Calculated properties

1. amorphous mixed oxide of indium, gallium and zinc in the atomic proportions 3:1:2, O atom (bonded to 2 In and 2 Zn; 3.65 Å from the defect) at interstitial H (charge +1; as a hydroxyl; nearest metals In at 2.4 Å, In at 2.4 Å, Ga at 2.4 Å, Zn at 2.6 Å and Zn at 3.2 Å): HSE06 on r²SCAN geometries (remark: such values missed their lab check; a learned potential made the glass; the sign means little, as η is near 1) ¹⁷O quadrupole coupling C_Q (eQV_zz/h) 1.08 MHz
2. amorphous indium gallium oxide with an atomic In:Ga ratio of 1:5, O atom (bonded to 4 Ga; 2.75 Å from the defect) at an O vacancy (charge +2; the missing O was bonded to 1 In and 2 Ga; nearest metals Ga at 2.2 Å, In at 2.3 Å, Ga at 2.7 Å, Ga at 2.9 Å and Ga at 3.3 Å): HSE06 on r²SCAN geometries (remark: such values missed their lab check; a learned potential made the glass) ¹⁷O quadrupole coupling C_Q (eQV_zz/h) -4.12 MHz
3. amorphous indium gallium oxide with an atomic In:Ga ratio of 1:2, O atom (bonded to 2 In and 1 Ga at 1.86 to 2.12 Å), defect-free, quenched sample 6: r²SCAN with semicore states (remark: such values missed their lab check; a learned potential made the glass) ¹⁷O quadrupole coupling C_Q (eQV_zz/h) 5.45 MHz
4. amorphous In-Ga oxide (In:Ga = 1:1), O atom (bonded to 3 In and 1 Ga; to 2 In and 1 Ga without the defect; 2.39 Å from the defect) at interstitial H (charge -1; as H on metal; nearest metals Ga at 1.8 Å, In at 2.1 Å, In at 2.3 Å, In at 3.0 Å and Ga at 3.3 Å): HSE06 on r²SCAN geometries (remark: such values missed their lab check; a learned potential made the glass; usually not the lowest form at this charge) ¹⁷O quadrupole coupling C_Q (eQV_zz/h) 2.38 MHz
5. amorphous indium gallium oxide with an atomic In:Ga ratio of 2:1, O atom (bonded to 3 In and 1 Ga; 3.73 Å from the defect) at interstitial H (charge +1; as a hydroxyl; nearest metals In at 2.5 Å, In at 2.7 Å, Ga at 2.7 Å, In at 2.7 Å and In at 2.9 Å): LAK on r²SCAN geometries (remark: such values missed their lab check; a learned potential made the glass) ¹⁷O quadrupole coupling C_Q (eQV_zz/h) 2.48 MHz
6. amorphous mixed oxide of indium, gallium and zinc in the atomic proportions 5:1:6, O atom (bonded to 4 Zn; 2.87 Å from the defect) at interstitial H (charge -1; as a hydroxyl; nearest metals Ga at 2.4 Å, In at 2.5 Å, Ga at 2.5 Å, Zn at 2.6 Å and Zn at 2.6 Å): HSE06 on r²SCAN geometries (remark: such values missed their lab check; a learned potential made the glass; it may ionize in a larger cell; metals trap two of the electrons, and in HSE06 such forms are almost never as stable as charge +1; includes a lasting rearrangement of the glass) ¹⁷O quadrupole coupling C_Q (eQV_zz/h) 1.63 MHz
7. amorphous Ga-Zn oxide (Ga:Zn = 2:1), O atom (neighbours Ga at 1.86 Å (which has 4 O), Zn at 1.96 Å (2 O), Zn at 1.98 Å (5 O); 3.47 Å from the defect) at an O vacancy holding one H (charge -1; as H on metal; the missing O was bonded to 2 Ga and 1 Zn; nearest metals Ga at 1.4 Å, Zn at 1.8 Å, Ga at 2.2 Å, Ga at 3.1 Å and Ga at 3.2 Å): LAK on r²SCAN geometries (remark: such values missed their lab check; a learned potential made the glass; metals trap two of the electrons) ¹⁷O quadrupole coupling C_Q (eQV_zz/h) 3.88 MHz, EFG asymmetry parameter η 0.48
8. amorphous mixed oxide of indium, gallium and zinc in the atomic proportions 3:2:1, O atom (bonded to 2 In and 2 Ga; to 2 In and 1 Ga without the defect; 2.69 Å from the defect) at an O vacancy with two H 2.1 and 4.1 Å away (charge +2; as one H on metal and a hydroxyl; the missing O was bonded to 1 In and 2 Ga; the metals nearest to the vacant site are Ga at 2.4 Å, In at 2.5 Å, Ga at 2.6 Å, In at 3.2 Å and In at 3.3 Å): LAK on r²SCAN geometries (remark: such values missed their lab check; a learned potential made the glass) ¹⁷O quadrupole coupling C_Q (eQV_zz/h) 2.32 MHz